[hybrid DFT (HSE06)] As2Se3 [C2/m], interstitial Cl: distance from the Cl atom to its nearest neighbour, Se (charge +1) = 2.29 Å, distance from the Cl atom to its nearest neighbour, Se (charge -1) = 2.75 Å